Calculated properties

Sc2CuAl [P4/mmm] was studied in HSE06, where its D(E) averaged from about 0.4 eV below to about 0.4 eV above EF equals 0.488 states/eV per atom, its modulus of rigidity (Hill average) equals 53.01 GPa, its VRH Young's modulus equals 131.6 GPa, its stiffness matrix element C11 equals 133.4 GPa, its stiffness matrix element C12 equals 51.51 GPa and its stiffness matrix element C13 equals 67.62 GPa. Within r2SCAN, LiSr2RuO6 [P21/c] is found to have a D(E) averaged from about 0.4 eV below to about 0.4 eV above EF of 0.338 states/eV per atom, a spin polarization near EF of 74.51 % and a largest local magnetic moment (spin contribution) of 0.617 Bohr magnetons. The neutral O self-interstitial (O_{i}) in MgMoO4 [Cmcm] (calculated in a cell of 36 atoms) was studied in HSE06, where its maximum host-atom displacement Δr_max equals 0.772 angstrom. Within r2SCAN, W2B3(010) [Imm2] (film thickness 12.3 Å) is found to have an average nearest-neighbor distance ⟨dNN⟩ of 1.964 angstrom, a height difference between the highest and lowest nuclei in the film of 10.99 angstrom and a shortest nearest-neighbor distance of 1.697 angstrom. Within r2SCAN+D3(BJ), Al at the Pt position (AlPt) (site 3 of 4) in SnPt4S7Se3 [P3m1] (on 1 of 12 sublattice sites) is found to have an a of 3.614 angstrom, a lattice parameter c of 26.51 angstrom, an average distance from the dopant site to its 6 nearest neighbors of 2.429 angstrom and a volumetric strain based on volume per atom of -0.474 %. BaSn2O3(001) [Imma] (film thickness 10.3 Å) was studied in HSE06, where its EA equals 2.94 eV. Within optB88-vdW, Li4SO [P4/mmm] (remark: doubtful: the cell and its end members may not have kept one structure) is found to have a ΔE_mix vs. Fm-3m Li2S and Fm-3m Li2O of 121.1 meV atom⁻¹. The (111) surface of YbSn3 [Pm-3m] (10.7 Å film) was studied in BEEF-vdW, where its work function equals 3.97 eV. Within LDA, a neutral Ca-on-La antisite (CaLa) in CaLaTi2O6 [R32] (calculated in a cell of 40 atoms) is found to have a D(E) averaged from about 0.4 eV below to about 0.4 eV above EF of 0.240 states/eV per atom. Within r2SCAN, As substituting for Te in MgTe [F-43m] (1 in 16) is found to have a substitution energy of 2.32 eV. Mg2LaSnGe(100) [I4mm] (film thickness 13.2 Å) was studied in HSE06, where its work function equals 3.73 eV. Within TM, Pb at the Ta position (PbTa) in 2H-TaS2 (on 1 of 8 sublattice sites) (remark: doubtful: it includes the strain energy of another functional's geometry) is found to have a substitution energy of 5.21 eV.